Computed values

* SrNi2As2 (strontium nickel arsenide) (I4/mmm), r2SCAN-relaxed structure: HSE06 + Boltzmann transport with a constant mean free path (remark: not checked against measurements) three-axis average of the transverse orbital MR at a field-mean free path product of 100 T nm 1.1 %, three-axis average of the transverse orbital MR at a field-mean free path product of 1000 T nm 31 %, longitudinal Lorentz-force magnetoresistance Δρ/ρ_0 (three-axis mean, B × mean free path = 100 T nm) 0.45 %, longitudinal Lorentz-force magnetoresistance Δρ/ρ_0 (three-axis mean, B × mean free path = 1000 T nm) 11 %